Calculated properties

According to r2SCAN, an In atom (bonded to 5 O; to 6 O without the defect; 3.82 Å from the defect) at interstitial H (charge -1; as a hydroxyl; nearest metals Ga at 2.5 Å, In at 2.7 Å, Zn at 3.0 Å, In at 3.4 Å and In at 3.5 Å) in amorphous InGaZnO4 generated with a cooling rate of 270 K/ps (remark: such values missed their lab check, which had only other elements; a learned potential made the glass; it may ionize in a larger cell; metals trap two of the electrons, and in HSE06 such forms are almost never as stable as charge +1) has a quadrupole coupling C_Q of ¹¹⁵In of 202 MHz and a field-gradient asymmetry η of 0.72.

According to LDA, P21/c Hf0.5Zr0.5O2 with 6.25% of the cations replaced by Ce (clamped to the polar phase's (001) plane at -1% biaxial strain, in its own lowest orientation, one quasi-random Hf15Zr15Ce2O64 cell) (remark: not checked against measurements) has a shortest edge of the pseudocubic cell of 4.974 Å, a middle edge of the pseudocubic cell of 5.163 Å and a longest edge of the pseudocubic cell of 5.287 Å.

At the HSE06 level, an arsenic-on-aluminum substitution (AsAl) in alpha-Al2O3 (charge -3, spin 1/2, about C1 symmetry, nucleus: O with 3 Al at 1.81 to 1.85 Å and 1 As at 1.99 Å, 1.99 Å from the atom with the most spin) (remark: this charge is never the stable one) shows an isotropic ¹⁷O hyperfine coupling a of -50.8 MHz, an axial ¹⁷O hyperfine coupling b (A∥ = a + 2b) of -10.6 MHz, a quadrupole coupling eQVzz/h of ¹⁷O of -1.58 MHz, a field-gradient asymmetry η of 0.27, a net spin on the atom (in its Voronoi cell) of 0.072 electrons and a net s spin on the atom (in its PAW sphere) of 0.006 electrons.

At the HSE06 level, a vacancy of O next to a vacancy of Zr in HfZrO4 [Pc] (polar orthorhombic phase, Hf and Zr in alternate (001) planes, charge -1, spin 1/2, on the O site with 1 Hf and 2 Zr at a mean 2.11 Å, about C1 symmetry, nucleus: Hf with 7 O at 2.09 to 2.23 Å, 2.09 Å from the atom with the most spin) (remark: this charge is never the stable one) shows a net spin on the atom (in its Voronoi cell) of -0.006 electrons and a net d spin on the atom (in its PAW sphere) of -0.007 electrons.

According to r²SCAN-D4/SMD//B3LYP-D4, the aqueous cleavage of the Si-N bond of Si(NH2)3-NH2 (a cluster model of silicon nitride) by water (helped by ethylenediamine) (3 further explicit waters, etchant at 1 mol/L, associative path) (remark: this method missed its lab check; the change with temperature is unreliable; ωB97M-V's Si-N barriers are far below those from measured etch rates) has a log10 of the Eyring rate per bond in s⁻¹ (80 °C, 1 mol/L of etchant) of 4.4.

According to r²SCAN-D4//ωB97X-D3(BJ), the gas-phase dissociative electron attachment e⁻ + GaMeEt → GaEt + CH3⁻ (remark: not checked against measurements) has a thermochemical threshold energy at 0 K of 1.62 eV.

At the r²SCAN on r²SCAN+rVV10 geometries level, an Al_Hf + V_O complex at the (100)-plane 180° domain wall in Pca2₁ orthorhombic Hf0.5Zr0.5O2 (with the tetragonal pattern kept and the polar layers in register, cations ordered in planes that alternate along c, charge +1, defect at (0, 0, 0) and (0.25, -0.25, -0.25) of the non-polar parent's cell, 3-fold O site, one defect per 51 Å² of wall, wall moving with oxygen staying in its cation tetrahedron) (remark: not checked against measurements; depends on the cell's width) shows a barrier for the same area of wall without the defect of 0.292 eV.

According to r²SCAN+rVV10//rev-vdW-DF2, AlCl* + H* -> Al* + HCl* on NiAl(110) (Al/Ni termination) (remark: this method puts whole depositions too far uphill) has a reaction energy (each species adsorbed separately) of 2.60 eV.

At the dielectric-dependent range-separated hybrid r²SCAN level, the Zr adatom defect in free-standing monolayer WS2 (2H phase) (remark: the same atoms are lower as another defect; such values missed their lab check) shows a transition level above valence band (+1/0) of 1.81 eV, a transition level below conduction band (+1/0) of 1.12 eV and a transition level relative to the vacuum level (+1/0) of -4.62 eV.

According to PBEsol at r²SCAN's lattice, carbon on the silicon site neighboring a chlorine-on-carbon substitution (CSi–ClC) in 4H-SiC [P63mc] (4H polytype, charge +3, Cs symmetry, local vibrational mode: the highest of 4) (remark: may lie within the host's longitudinal optical band) has a harmonic wavenumber of 1024 cm-1.

According to LDA on r²SCAN geometries, 1/2[1-10](111) slip in ZnTe [F-43m] (in the shuffle set, under 3% tensile strain along the plane's normal, counting the work against that constant stress) (remark: not checked against measurements) has a unstable stacking fault energy (also relaxed sideways) of 703 mJ/m².

At the ωB97M-V//ωB97X-D3(BJ) level, gaseous RuH2(PF3)4 (name: dihydridotetrakis(trifluorophosphine)ruthenium) (remark: not checked against measurements) shows a vertical ionization energy of 10.36 eV, an adiabatic ionization energy of 9.02 eV, an adiabatic electron affinity of 0.65 eV and an anion vertical detachment energy of 3.50 eV.

According to transition-state theory on HSE06-D3(BJ)//r²SCAN+rVV10, the reaction O-H* + Ru(acac)2(CO)2 → O-Ru(acac)(CO)2* + Hacac (Ru(acac)2(CO)2 = bis(acetylacetonato)dicarbonylruthenium) at a full inhibitor layer of bis(dimethylamino)dimethylsilane (bound by SiMe2(NMe2)2 + H* → SiC4H12N* + C2H7N; 0.7 per nm²) on methylated amorphous SiO2 as a model for SiOCH, with 2.8 Si–CH3 nm⁻² and 1.4 OH nm⁻² (1.45 nm² cell, gas at 10 Pa) (remark: not checked against measurements; from a constrained structure, not a true saddle; one patch of a glass that a learned potential made; the slab may have a lower form; with estimated vibrations) has a log10 of the net rate per site in s⁻¹, ignoring competing reactions (150 °C) of -12.7, a log10 of the net rate per site in s⁻¹, ignoring competing reactions (250 °C) of -9.9 and a log10 of the net rate per site in s⁻¹, ignoring competing reactions (350 °C) of -8.2.

According to r²SCAN+rVV10, AlCl3 adsorbed on the clean TaC(100) surface (coverage 0.78 per nm², intact) (remark: this method missed its lab check) has an adsorption energy (against half a free Al2Cl6 molecule) of -2.26 eV.

According to HSE06, a vacancy of Ga in wurtzite GaN [P63mc] (in its lowest form at each charge) (remark: not checked against measurements) has a lowest principal value of the elastic dipole (positive if it expands the crystal) (charge -1, Fermi level at the valence band top) of 2.8 eV, a middle principal value of the elastic dipole (positive if it expands the crystal) (charge -1, Fermi level at the valence band top) of 2.9 eV and a highest principal value of the elastic dipole (positive if it expands the crystal) (charge -1, Fermi level at the valence band top) of 7.0 eV.

According to RPBE, P at the (10-13)[1-210] symmetric tilt grain boundary in hcp Ru (1.5 solute atoms per nm²) (remark: the same calculation in r2SCAN missed its lab check) has a segregation energy from its most stable site in bulk Ru (negative if bound) (most stable site) of -1.03 eV.

According to LAK on r²SCAN geometries, a Ga atom (bonded to 5 O; 3.71 Å from the defect) at an O vacancy holding one H (charge -1; as H on metal; the missing O was bonded to 4 Ga; nearest metals Ga at 1.2 Å, Ga at 1.5 Å, Ga at 3.2 Å, Ga at 3.4 Å and Ga at 3.4 Å) in a-Ga2O3 (remark: such values missed their lab check; a learned potential made the glass; metals trap two of the electrons, and in HSE06 such forms are almost never as stable as charge +1) has a quadrupole coupling C_Q of ⁷¹Ga of 7.4 MHz.

At the r²SCAN-D4//ωB97X-D3(BJ) level, the gas-phase dissociative ionization e⁻ + MeOCH2CH2OMe → CH3OCH2CH2O + CH3⁺ + 2 e⁻ (parent molecule: 1,2-dimethoxyethane) shows a thermochemical threshold energy at 0 K of 13.26 eV.

According to RPBE on rescaled rev-vdW-DF2 geometries, the MnP-type RhSi(011) slab in which one Rh atom 0.8 Å below the Si-terminated surface is replaced by Hf (axes b < a < c) (remark: the same calculation in rev-vdW-DF2 missed its lab check on pure metals; metastable, as a structure with a displaced host atom lies lower) has a substitution energy (Hf taken from solid Hf, Rh returned to solid Rh) of 1.49 eV and a segregation energy (from the like site 3.3 Å deep, negative if this site is favored) of 0.34 eV.

At the rev-vdW-DF2 with HSE06 band edges level, a tin-on-aluminum substitution (SnAl) in zinc blende AlP [F-43m] (with the pure elements as reservoirs) (remark: not checked against measurements) shows a formation energy with Fermi level in mid gap of 1.34 eV and a most stable charge with Fermi level in mid gap of 1 e.

At the transition-state theory on r²SCAN+rVV10 level, the reaction Mo(C6H6)2 → C12H11Mo* + H* (by C-H scission) on clean W(110) (1.13 nm² cell, gas at 10 Pa) (remark: this method missed its lab check on sticking probabilities; crowded by its periodic images; the adsorbed molecule has a nearly broken bond) shows a Arrhenius activation energy of the reaction from the adsorbed state (250 °C) of 1.29 eV, a log10 of the prefactor of the reaction from the adsorbed state in s⁻¹ (250 °C) of 14.7 and a log10 of the rate constant of the reaction from the adsorbed state in s⁻¹ (250 °C) of 2.3.

According to ωB97X-D3(BJ), gaseous Cu(acac)(PF3)⁻ (doublet, anion of: (acetylacetonato)(trifluorophosphine)copper) has a zero-point energy of 3.273 eV.

According to r2SCAN, an O atom (bonded to 2 Ga and 2 Zn; 3.25 Å from the defect) at an O vacancy (charge 0; the missing O was bonded to 2 In and 2 Zn; nearest metals Zn at 1.6 Å, Zn at 1.9 Å, In at 2.1 Å, In at 2.5 Å and Ga at 3.4 Å) in amorphous indium gallium zinc oxide with an atomic ratio of In:Ga:Zn = 2:1:1 (remark: not checked against measurements; a learned potential made the glass; with the core hole its sign may differ) has an initial-state O 1s binding-energy shift (relative to its element's mean in the defect-free film) of 0.52 eV and an initial-state O 1s binding-energy shift (relative to the same atom without the defect) of 0.06 eV.

At the r2SCAN level, HfOsSi [P-62m] (r2SCAN structure) shows a mean Fermi velocity of 5.67 ×10⁵ m/s.

At the r²SCAN+rVV10 level, wz-Zn0.67Mg0.33O with Y and compensating vacancies on 4.17% and 2.08% of the cation lattice sites, respectively (stress-free, one quasi-random Zn29Mg16Y2O48 cell, uniform polarization reversal through the layered hexagonal structure) shows a volume per cation site (at the transition state) of 22.97 Å³, a c/a ratio (at the transition state) of 1.336 and a calculated band gap (at the transition state) of 2.1 eV.

At the PBE0-D3(BJ) level, the gas-phase reaction Hhfac → CF3CCC(CF3)O + H2O (Hhfac: hexafluoroacetylacetone (enol), hfac: hexafluoroacetylacetonate) (remark: the same calculation in ωB97M-V missed its lab check on main-group barriers) shows an activation enthalpy at 298 K (one step) of 354.8 kJ/mol and an activation entropy at 298 K and 1 bar (one step) of 15 J/(mol K).

At the HSE06 on r²SCAN geometries level, an In atom (bonded to 5 O; to 6 O without the defect; 2.65 Å from the defect) at an O vacancy (charge +2; the missing O was bonded to 3 In and 1 Zn; nearest metals In at 2.4 Å, In at 2.6 Å, Zn at 2.6 Å, In at 2.7 Å and In at 3.3 Å) in amorphous In-Ga-Zn oxide (In:Ga:Zn = 4:1:1) (remark: such values missed their lab check, which had only other elements; a learned potential made the glass) shows a quadrupole coupling C_Q of ¹¹⁵In of 238 MHz.

At the detailed balance with unit sticking on RPBE//rev-vdW-DF2 level, PH3 adsorbed on Si-terminated t-MoSi2(112) (remark: the same calculation in rev-vdW-DF2 missed its lab check on binding energies) shows a log10 of the desorption rate constant in s⁻¹ (200 °C) of 13.5, a log10 of the desorption rate constant in s⁻¹ (300 °C) of 13.7 and a log10 of the desorption rate constant in s⁻¹ (400 °C) of 13.8.

At the r2SCAN level, V_O defect in the interface region of HfO2 on Si(001) (3.2 Å into the amorphous HfO2 from interface 2, the lower (001) face of Si against HfO2, at a site bonded to 3 Hf) (remark: one site in one model; one charge is only metastable; the same calculation in HSE06 missed its lab check) shows a transition level above valence band of Si (+1/0) of 0.88 eV.

According to r²SCAN+rVV10//rev-vdW-DF2, the reaction Al(N(CH3)2)F* → AlF* + N(CH3)2* on Al/Co-terminated CoAl(110) (remark: this method puts whole depositions too far uphill; the slab's lower magnetic state isn't used) has a reaction energy (each species adsorbed separately) of -0.05 eV.

At the r2SCAN level, a nitrogen-site vacancy neighboring a hydrogen interstitial (V_N–H_i) in beta-Si3N4 (charge +2, Cs symmetry, local vibrational mode: the only one) shows an isotope shift of the harmonic wavenumber (¹⁵N in place of ¹⁴N at a nearby N) of -2.3 cm-1.

At the r2SCAN level, an O atom (bonded to 2 In and 1 Ga; 3.02 Å from the defect) at interstitial H (charge -1; as a hydroxyl; nearest metals In at 2.4 Å, Ga at 2.5 Å, In at 2.5 Å, In at 2.7 Å and Ga at 3.0 Å) in amorphous In-Ga-O with In:Ga = 1:1 (remark: such values missed their lab check; a learned potential made the glass; metals trap two of the electrons, and in HSE06 such forms are almost never as stable as charge +1; includes a lasting rearrangement of the glass) shows a quadrupole coupling C_Q of ¹⁷O of 4.33 MHz and a field-gradient asymmetry η of 0.60.